Calculated properties

crystal  space group  case  theory  length of the most stretched Ta–N bond at 16.1% shear strain [angstrom]  length of the most stretched Ta–N bond at 17.5% shear strain [angstrom]  length of the most stretched Ta–N bond at 19.2% shear strain [angstrom]  length of the most stretched Ta–N bond at 21% shear strain [angstrom]
tantalum(III) nitride  P-6m2  WC-type, (0001)[1-100] shear under a constant hydrostatic pressure of 4 GPa, other stress components relaxed, stress and strain relative to the hydrostatic state  r2SCAN meta-GGA  2.529  2.579  2.640  2.703